Formula  Case  Functional  Remark  Energy to transfer that N atom into the electrode [eV]
a shorted capacitor of wurtzite AlN (0001) between Mo(110) electrodes  8 cation planes thick, bcc Mo strained to fit the film, abrupt single-domain model, polarized from bottom to top, with one N moved from the film's outermost layer into the electrode at the top interface, one per 42 Å², neutral cell  r²SCAN+rVV10  not checked against measurements; includes a slide or shear of the stack  2.96